Calculated properties

Q: What does r²SCAN, with a whole hole give for Cu3Mo2O9 [P-1]?
A: The absorption cross-section at the first O K-edge peak with a full core hole is 1.032 Mb, the position of the first O K-edge XANES peak (full core hole) is 530.81 eV, the first-inflection energy of the oxygen K absorption edge with a full 1s core hole is 530.3 eV and the energy of the strongest O K-edge peak (full core hole) is 532.6 eV.

Q: What does r²SCAN, with a whole hole give for NaFeO2 [I-42d]?
A: The absorption cross-section at the first O K-edge peak with a full core hole is 0.618 Mb, the position of the first O K-edge XANES peak (full core hole) is 531.9 eV, the first-inflection energy of the oxygen K absorption edge with a full 1s core hole is 530.1 eV and the energy of the strongest O K-edge peak (full core hole) is 535.4 eV.

Q: What does r²SCAN, with a whole hole give for Cu2PO4F [C2/c]?
A: The absorption cross-section at the first O K-edge peak with a full core hole is 0.211 Mb, the position of the first O K-edge XANES peak (full core hole) is 530.69 eV, the first-inflection energy of the oxygen K absorption edge with a full 1s core hole is 530.2 eV and the energy of the strongest O K-edge peak (full core hole) is 537.2 eV.

Q: What does r²SCAN, with a whole hole give for MnCuO3F [C2/m]?
A: The absorption cross-section at the first O K-edge peak with a full core hole is 0.971 Mb.

Task: estimate the r²SCAN, with a whole hole result for double perovskite CuSr2TeO6.
Answer: absorption cross-section at the first O K-edge peak with a full core hole 0.246 Mb, position of the first O K-edge XANES peak (full core hole) 529.6 eV, first-inflection energy of the oxygen K absorption edge with a full 1s core hole 529.1 eV and energy of the strongest O K-edge peak (full core hole) 536.8 eV

Task: estimate the r²SCAN, with a whole hole result for CuY2O4 [Cmce].
Answer: absorption cross-section at the first O K-edge peak with a full core hole 0.226 Mb, position of the first O K-edge XANES peak (full core hole) 529.31 eV, first-inflection energy of the oxygen K absorption edge with a full 1s core hole 528.8 eV and energy of the strongest O K-edge peak (full core hole) 536.0 eV

Task: estimate the r²SCAN, with a whole hole result for NiNd2BaO5 [Immm].
Answer: absorption cross-section at the first O K-edge peak with a full core hole 1.187 Mb, position of the first O K-edge XANES peak (full core hole) 534.5 eV, first-inflection energy of the oxygen K absorption edge with a full 1s core hole 530.1 eV and energy of the strongest O K-edge peak (full core hole) 534.5 eV

Q: What does r²SCAN, with a whole hole give for Cu6YO8I [Fm-3m] (element: O, hole: whole)?
A: The absorption cross-section at the first O K-edge peak with a full core hole is 0.532 Mb.